First-principles data

Calculations on the gas-phase dissociative ionization e⁻ + MoMeF5 → MoMeF4 + F⁺ + 2 e⁻ with B2GP-PLYP-D3(BJ)//ωB97X-D3(BJ) (remark: not checked against measurements) yield a thermochemical threshold energy at 0 K of 20.59 eV.
Calculations on the gas-phase ion-pair formation e⁻ + Os(OH) → Os⁺ + OH⁻ + e⁻ with B2GP-PLYP-D3(BJ)//ωB97X-D3(BJ) (remark: not checked against measurements; includes a large, rough spin-orbit shift) yield a thermochemical threshold energy at 0 K of 10.29 eV.
Calculations on the reaction WCl$_{5}$(NCO)(g) + e⁻ → WCl$_{5}$(g) + NCO⁻(g) with PBE0-D3(BJ)//ωB97X-D3(BJ) (remark: not checked against measurements) yield a thermochemical threshold energy at 0 K of -0.71 eV.
With PBE0-D3(BJ)//ωB97X-D3(BJ), we obtain for the loss of O⁻ from SeOBr$_{2}$ on gas-phase electron attachment to leave neutral SeBr$_{2}$ (remark: not checked against measurements) a thermochemical threshold energy at 0 K of 2.16 eV.
Calculations on the gas-phase dissociative electron attachment e⁻ + SiPh → Si + Ph⁻ with ωB97M-V//ωB97X-D3(BJ) (remark: not checked against measurements) yield a thermochemical threshold energy at 0 K of 2.46 eV.
Calculations on the Ir(CO)$_{2}$⁺ + SiH$_{3}$ + 2e⁻ channel in electron ionization of gas-phase Ir(SiH$_{3}$)(CO)$_{2}$ with B2GP-PLYP-D3(BJ)//ωB97X-D3(BJ) (remark: not checked against measurements; a ground state's spin is unsure) yield a thermochemical threshold energy at 0 K of 11.55 eV.
Calculations on the electron-induced loss of a singly charged fluorine cation from gas-phase SiH$_{2}$F$_{2}$ leaving neutral SiH$_{2}$F and 2 free electrons with CCSD(T)//ωB97X-D3(BJ) (remark: not checked against measurements) yield a thermochemical threshold energy at 0 K of 24.18 eV.
With CCSD(T)//ωB97X-D3(BJ), we obtain for the gas-phase ion-pair formation e⁻ + SnMe3F → SnMe3⁺ + F⁻ + e⁻ (remark: not checked against measurements) a thermochemical threshold energy at 0 K of 8.41 eV.
With r²SCAN-D4//ωB97X-D3(BJ), we obtain for the gas-phase ion-pair dissociation e⁻ + ZrO(OH)$_{2}$ → Zr(OH)$_{2}$⁺ + O⁻ + e⁻ (remark: not checked against measurements) a thermochemical threshold energy at 0 K of 12.11 eV.
Calculations on dissociative ionization of gaseous CF$_{3}$CF=CH$_{2}$ to CF$_{3}$CCH$_{2}$⁺ + F + 2e⁻ by electron impact (parent molecule: 2,3,3,3-tetrafluoropropene) with B2GP-PLYP-D3(BJ)//ωB97X-D3(BJ) (remark: this method's mean absolute error is over its lab check's limit) yield a thermochemical threshold energy at 0 K of 14.47 eV.
With ωB97M-V//ωB97X-D3(BJ), we obtain for the gas-phase dissociative electron attachment e⁻ + EtOH → CH2CH2OH + H⁻ (parent molecule: ethanol) (remark: not checked against measurements) a thermochemical threshold energy at 0 K of 3.55 eV.
With PBE0-D3(BJ)//ωB97X-D3(BJ), we obtain for the reaction Mo(PF$_{3}$)$_{2}$(g) + e⁻ → Mo(PF$_{3}$)(g) + PF$_{3}$⁻(g) (remark: not checked against measurements; a ground state's spin is unsure) a thermochemical threshold energy at 0 K of 1.78 eV.